Calculated properties

Crystal; Space group; Method; Mean distance from Ge to its 6 nearest neighbours [Å]; Mean distance from Al to its 6 nearest neighbours [Å]
monoclinic platinum aluminum germanide Pt₄Al₃Ge; Pm; DFT-PBEsol; 2.567; 2.559